BaCuMnTe₃ (Cmcm) was studied in r2SCAN+rVV10, where its magnetic moment equals 0.68 μB/atom.
CsPaTeO₆ (Imma) was studied in DFT-r2SCAN, where its nearest neighbours (Te–O) equals 1.91 Å, its nearest neighbours (Pa–O) equals 2.14 Å and its nearest neighbours (Cs–O) equals 3.35 Å.
Cs2OsP2 (Ibam) was studied in DFT-HSE06, where its calculated band gap equals 0.00 eV.
Sr₂P₃ (P2₁/c) was studied in r2SCAN+rVV10 shifted to the HSE06 gap, where its refractive index at 589 nm (along a) equals 3.46, its refractive index at 589 nm (along b) equals 3.88 and its refractive index at 589 nm (along c) equals 4.16.